{"compound": "CuAu-I ordered InGaAs2", "space_group": "P-4m2", "system": "Te on As's site, In and Ga in alternate (001) planes (the real alloy is mostly random), charge +1", "method": "r2SCAN", "remark": "such values missed their lab check, which had only other elements; one k-point can split like atoms by about 0.3 eV", "initial-state contribution to the Ga 2p XPS binding-energy shift from the pristine crystal, averaged over 2 atoms 2.7 Å from the defect centre [eV]": 0.43, "initial-state In 3d core-level binding energy shift relative to the pristine crystal for an atom 2.8 Å from the defect center [eV]": 0.43, "initial-state In 3d core-level binding energy shift relative to the pristine crystal for an atom 2.9 Å from the defect center [eV]": 0.43}
{"compound": "monoclinic Ga2O3", "system": "gold incorporated on the gallium sublattice, net charge -2, at the Ga lattice position having 6 O atoms 1.94 to 2.07 Å away", "method": "r2SCAN", "remark": "such values missed their lab check, which had only other elements", "initial-state Ga 2p core-level binding-energy shift relative to the perfect crystal (single atom 3.0 Å from the defect center, lower value of the 2 inequivalent sites at that distance) [eV]": -0.67, "initial-state Ga 2p core-level binding energy shift relative to the pristine crystal, averaged over 2 atoms at 3.0 Å from the defect center (higher value of 2 inequivalent site types at that distance) [eV]": -0.47, "initial-state contribution to the Ga 2p XPS binding-energy shift from the pristine crystal, averaged over 2 atoms 3.2 Å from the defect centre [eV]": -0.91, "initial-state contribution to the Ga 2p XPS binding-energy shift from the pristine crystal, averaged over 2 atoms 3.3 Å from the defect centre [eV]": -0.91}